Computed values

HSE06 hybrid DFT predicts that interstitial O near the interface of amorphous Al2O3 on amorphous InGa3Zn2O8 (0.8 Å into the amorphous InGa3Zn2O8 from interface 1, bonded to 1 O + 1 Zn at charge +1, bonded to 1 Al + 1 Ga + 1 Zn at charge -2) (remark: one site in one model; the defect moves or rebonds away from this site; its depth differs with its charge; this method missed its lab check) has an isotropic O-17 hyperfine coupling constant of the atom with the largest spin density, charge state -1 of -53.0 MHz.